Simulation summary

Formula, Space group, Theory, Electron effective mass m* [mₑ]
Al3B2As5, "Imm2, #44", r²SCAN+D3(BJ)+SOC, 0.31